compound, system, functional, result
[MoO₃(C₂H₄NO₂)(H₂O)]⁻(aq), "distorted octahedral, singlet, ligand bound by 1 amine N and 1 carboxyl O; ligand, in any protonation state: glycinate", B3LYP-D4/C-PCM with no outer waters, r(O–H) for the most positive H 0.970 angstrom; zero-point energy correction 274.0 kJ/mol; CN of Mo 6
[As(HPO₄)(OH)₂]⁻(aq), "trigonal pyramidal, singlet, ligand bound by 1 phosphoryl O, protonated at phosphoryl O; ligand, in any protonation state: phosphate", B3LYP-D4/C-PCM with no outer waters, r(O–H) for the most positive H 0.973 angstrom; zero-point energy correction 145.2 kJ/mol; CN of As 3
[FeF₄(H₂O)₂]⁻(aq), "octahedral, spin multiplicity 6", B3LYP-D4/C-PCM with no outer waters, r(O–H) for the most positive H 0.971 angstrom; zero-point energy correction 144.5 kJ/mol; CN of Fe 6
[Pt(C₃H₄N₂)(OH)(H₂O)₂]⁺ cation in water, "square planar, singlet, ligand bound by 1 ring N, protonated at ring N; ligand, in any protonation state: pyrazole", B3LYP-D4/C-PCM with no outer waters, r(O–H) for the most positive H 0.975 angstrom; zero-point energy correction 362.8 kJ/mol; CN of Pt 4
dication [Fe(C₄H₅NO₂)(OH)(H₂O)₄]²⁺ in water, "octahedral, sextet, ligand bound by 1 carbonyl O, protonated at amide N; ligand, in any protonation state: succinimidate", B3LYP-D4/C-PCM with no outer waters, r(O–H) for the most positive H 0.972 angstrom; zero-point energy correction 535.0 kJ/mol; CN of Fe 6
aqueous [Ce(C2H4NO2)(OH)(H2O)5]⁺, "distorted dodecahedral, doublet, ligand bound by 1 amine N and 1 carboxyl O; ligand, in any protonation state: glycinate", B3LYP-D4/C-PCM with no outer waters, r(O–H) for the most positive H 0.970 angstrom; zero-point energy correction 516.4 kJ/mol; CN of Ce 8
solute C₃H₇NO₃ in liquid H2O, "singlet, protonated at alcohol O and amine N; ligand, in any protonation state: L-serinate", B3LYP-D4/C-PCM with no outer waters, r(O–H) for the most positive H 0.970 angstrom; zero-point energy correction 299.2 kJ/mol
aqueous [Ru(C2H7NO)(H2O)4]³⁺, "octahedral, doublet, ligand bound by 1 alcohol OH and 1 amine N, protonated at coordinated alcohol O; ligand, in any protonation state: ethanolamine", B3LYP-D4/C-PCM with no outer waters, r(O–H) for the most positive H 0.975 angstrom; zero-point energy correction 545.2 kJ/mol; CN of Ru 6
[InCl(OH)(H₂O)₄]⁺ cation in water, singlet octahedral complex, B3LYP-D4/C-PCM with no outer waters, r(O–H) for the most positive H 0.973 angstrom; zero-point energy correction 292.4 kJ/mol; CN of In 6
[CeF₅(H₂O)₂]⁻(aq), "pentagonal bipyramid, 2S+1 = 1", B3LYP-D4/C-PCM with no outer waters, r(O–H) for the most positive H 0.970 angstrom; zero-point energy correction 140.6 kJ/mol; CN of Ce 7
aqueous [Ag(HSO4)(H2O)3], "roughly tetrahedral, singlet, ligand bound by 1 sulfuryl O, protonated at sulfuryl O; ligand, in any protonation state: sulfate", B3LYP-D4/C-PCM with no outer waters, r(O–H) for the most positive H 0.971 angstrom; zero-point energy correction 263.9 kJ/mol; CN of Ag 4
[Ta(CH₃O₃S)(OH)₄(H₂O)](aq), "distorted octahedral, singlet, ligand bound by 1 sulfuryl O; ligand, in any protonation state: methanesulfonate", B3LYP-D4/C-PCM with no outer waters, r(O–H) for the most positive H 0.971 angstrom; zero-point energy correction 334.9 kJ/mol; CN of Ta 6